Calculations on the gas-phase ligand exchange NbH3Cp2 + Al(CH3)3 → NbH2(CH3)Cp2 + AlH(CH3)2 with ωB97X-D3(BJ) yield a R_Nb–H (reacting bond in reactant 1) of 1.74 Å, a Mayer bond order of the reacting Nb-H bond in the first reactant of 0.85, a q_Hirshfeld(Nb) in the first reactant of 0.41 e, a reacting Al-C bond distance in reactant 2 of 1.96 Å, a Mayer bond order (MBO) of the reactive Al–C bond in the second reactant of 1.05 and a Hirshfeld charge on Al in the second reactant of 0.59 e.
With ωB97X-D3(BJ), we obtain for the gas-phase ligand exchange NbCl5 + Si2H6 → NbHCl4 + SiH3SiH2Cl a distance between the newly bonded Nb and H atoms in the first product of 1.70 Å, a Nb–H Mayer bond order in the first product (new bond) of 0.95, a Hirshfeld partial charge on the Nb atom of the first product of 0.70 e, a d(Si–Cl) of the new bond in the second product of 2.06 Å, a Mayer's bond order for the new silicon-chlorine bond in the second-listed product of 1.11 and a reaction-site Si charge in product 2 (Hirshfeld partitioning) of 0.25 e.
Calculations on the exchange reaction Nb(CH3)3Cl2(g) + AlH3(g) → NbH(CH3)3Cl(g) + AlH2Cl(g) with ωB97X-D3(BJ) yield a distance between the newly bonded Nb and H atoms in the first product of 1.72 Å, a Nb–H Mayer bond order in the first product (new bond) of 0.94, a Hirshfeld partial charge on the Nb atom of the first product of 0.75 e, a d(Al–Cl) of the new bond in the second product of 2.10 Å, a Mayer's bond order for the new aluminum-chlorine bond in the second-listed product of 1.18 and a Hirshfeld atomic charge of Al in the second reaction product of 0.52 e.